First-principles data

* Zr5ZnAl4 (space group P4/mmm): r2SCAN unscreened Drude ħω_p 4.59 eV, lowest bare plasma energy over all polarisations 3.26 eV, lowest-energy plasmon 16.13 eV, solar absorptivity of the opaque material 43 %, luminous transmittance of a 10 nm thick film 28 %, width of the energy range where the principal components of Re ε differ in sign 0.00 eV
* AgGa$_5$ (space group P4/mmm): r2SCAN unscreened Drude ħω_p 10.37 eV, lowest bare plasma energy over all polarisations 8.36 eV, lowest-energy plasmon 13.61 eV, plasmonic quality factor −ε$_1$/ε$_2$ at 633 nm 2.0, solar absorptivity of the opaque material 10 %, luminous transmittance of a 10 nm thick film 9 %
* CaPtAu2 (space group P4/mmm): r2SCAN unscreened Drude ħω_p 4.93 eV, lowest bare plasma energy over all polarisations 4.28 eV, lowest-energy plasmon 11.36 eV, plasmonic quality factor −ε$_1$/ε$_2$ at 633 nm 0.68, solar absorptivity of the opaque material 35 %, luminous transmittance of a 10 nm thick film 29 %
* Pt12Sn3Bi (space group P4/mmm): r2SCAN unscreened Drude ħω_p 2.37 eV, lowest bare plasma energy over all polarisations 1.96 eV, lowest-energy plasmon 22.05 eV, solar absorptivity of the opaque material 44 %, luminous transmittance of a 10 nm thick film 12 %, width of the energy range where the principal components of Re ε differ in sign 0.00 eV
* Cs(NH$_3$)$_2$Te (space group C2/c): r2SCAN+rVV10 unscreened Drude ħω_p 2.48 eV, lowest bare plasma energy over all polarisations 0.04 eV, lowest-energy plasmon 1.90 eV, onset of interband transitions 2.69 eV, optical transparency window width ΔE above the plasmon 0.79 eV, solar absorptivity of the opaque material 73 %
* Ni$_5$InGa$_2$ (space group I4/mmm): r2SCAN unscreened Drude ħω_p 5.01 eV, lowest bare plasma energy over all polarisations 4.57 eV, lowest-energy plasmon 14.93 eV, plasmonic quality factor −ε$_1$/ε$_2$ at 633 nm 0.53, solar absorptivity of the opaque material 39 %, luminous transmittance of a 10 nm thick film 38 %
* Fe3Al (space group R-3m): r2SCAN unscreened Drude ħω_p 5.07 eV, lowest bare plasma energy over all polarisations 4.87 eV, lowest-energy plasmon 16.39 eV, plasmonic quality factor −ε$_1$/ε$_2$ at 633 nm 0.34, solar absorptivity of the opaque material 37 %, luminous transmittance of a 10 nm thick film 26 %
* Ni$_4$PdPt$_3$ (space group P4/mmm): r2SCAN unscreened Drude ħω_p 6.19 eV, lowest bare plasma energy over all polarisations 6.00 eV, plasmonic quality factor −ε$_1$/ε$_2$ at 633 nm 0.77, solar absorptivity of the opaque material 27 %, luminous transmittance of a 10 nm thick film 25 %, width of the energy range where the principal components of Re ε differ in sign 0.00 eV
* Ba7Pd2In2 (space group Cmmm): r2SCAN unscreened Drude ħω_p 2.12 eV, lowest bare plasma energy over all polarisations 1.80 eV, lowest-energy plasmon 8.30 eV, plasmonic quality factor −ε$_1$/ε$_2$ at 633 nm 0.12, solar absorptivity of the opaque material 52 %, luminous transmittance of a 10 nm thick film 45 %
* Ru$_4$Al$_3$B$_2$ (space group P4/mmm): r2SCAN unscreened Drude ħω_p 3.36 eV, lowest bare plasma energy over all polarisations 2.83 eV, solar absorptivity of the opaque material 52 %, luminous transmittance of a 10 nm thick film 30 %, average interband dielectric loss factor ε″ over the 800–2500 nm band 19
* ScZrAl$_2$ (space group P4/mmm): r2SCAN unscreened Drude ħω_p 4.33 eV, lowest bare plasma energy over all polarisations 3.77 eV, lowest-energy plasmon 15.51 eV, solar absorptivity of the opaque material 45 %, luminous transmittance of a 10 nm thick film 26 %, width of the energy range where the principal components of Re ε differ in sign 0.00 eV
* Ca$_2$BiSb$_2$ (space group P4/mbm): r2SCAN+rVV10 unscreened Drude ħω_p 3.12 eV, lowest bare plasma energy over all polarisations 2.57 eV, lowest-energy plasmon 1.48 eV, optical transparency window width ΔE above the plasmon 0.00 eV, plasmonic quality factor −ε$_1$/ε$_2$ at 633 nm 0.22, solar absorptivity of the opaque material 44 %
* KZn13 (space group Fm-3c): r2SCAN unscreened Drude ħω_p 3.60 eV, lowest-energy plasmon 11.07 eV, plasmonic quality factor −ε$_1$/ε$_2$ at 633 nm 0.46, solar absorptivity of the opaque material 30 %, luminous transmittance of a 10 nm thick film 12 %, average interband dielectric loss factor ε″ over the 800–2500 nm band 63
* Nb2VCo9 (space group P4/mmm): r2SCAN unscreened Drude ħω_p 3.78 eV, lowest bare plasma energy over all polarisations 3.10 eV, lowest-energy plasmon 15.89 eV, solar absorptivity of the opaque material 36 %, luminous transmittance of a 10 nm thick film 8 %, width of the energy range where the principal components of Re ε differ in sign 0.00 eV
* Ta4Mo (space group I4/mmm): r2SCAN unscreened Drude ħω_p 7.63 eV, lowest bare plasma energy over all polarisations 6.76 eV, lowest-energy plasmon 22.58 eV, solar absorptivity of the opaque material 35 %, luminous transmittance of a 10 nm thick film 26 %, width of the energy range where the principal components of Re ε differ in sign 0.00 eV
* SrIrGa$_2$ (space group Cmcm): r2SCAN unscreened Drude ħω_p 4.48 eV, lowest bare plasma energy over all polarisations 2.46 eV, lowest-energy plasmon 13.60 eV, plasmonic quality factor −ε$_1$/ε$_2$ at 633 nm 0.49, solar absorptivity of the opaque material 42 %, luminous transmittance of a 10 nm thick film 37 %